{"compound": "Sn4(CO3)Br6·H2O", "space_group": "#11", "method": "HSE06", "theoretical band-gap energy [eV]": 3.4}
{"compound": "TaNb6Au", "space_group": "Pm-3", "system": "(321) surface", "method": "r²SCAN", "E_vac − EF [eV]": 3.8}